Calculated properties

monoclinic ScP₅ (No. 11) by r²SCAN shifted to the HSE06 gap => long-wavelength index of refraction 3.61, high-frequency dielectric constant ε∞ 13.0, n(589 nm) 4.24, double refraction at long wavelengths 0.193, birefringence at 589 nm 0.653, direct-transition absorption onset at α = 1 × 10⁴ cm⁻¹ 1.26 eV
trigonal NaPtPuO₆ (No. 163) by DFT-r2SCAN => me* 5.60 m_0
triclinic La₂Si₂O₇ (No. 1) by DFT-r2SCAN => hole effective mass at 7° from the c axis 3.6 m_0, hole effective mass mh* at 9° from the (100) normal 9.9 m_0, hole effective mass mh* at 5° from the b* axis 39 m_0
trigonal YbRu₂O₆ (No. 162) by DFT-r2SCAN => magnetic moment 0.0 μB/atom
monoclinic La₇Pt₅ (No. 12) by DFT-r2SCAN => DOS(EF) 0.75 per eV per atom
triclinic CoC₈O₄F₄·4H₂O (No. 2) by r²SCAN+U+rVV10 => electron effective mass at 19° from [11−1] 3.2 m_0, electron effective mass at 16° from [101] 11 m_0, electron effective mass m* along a direction tilted 13° from the reciprocal axis b* 34 m_0
CeRhSb (Pnma) by DFT-r2SCAN => incompressibility 99 GPa
orthorhombic Li₅NIBr (No. 44) by r²SCAN + spin-orbit coupling => valence-band spin splitting 3 meV, energy separation of the spin-split conduction bands 0.00 meV
wurtzite LaN by DFT-r2SCAN => avg. Bader charge (La) 1.80 e, avg. Bader charge (N) -1.80 e
monoclinic Na₃USn₂Te₆ (No. 12) by r²SCAN+rVV10 => magnetic moment 0.0 μB/atom
cubic SmH₂ by DFT-r2SCAN => real part of the dielectric function at 633 nm 5.3, absorptive part ε2 of the complex permittivity for 633 nm light 1.4
orthorhombic Cs₂LiBi (No. 63) by r²SCAN+rVV10 => me* 0.20 m_0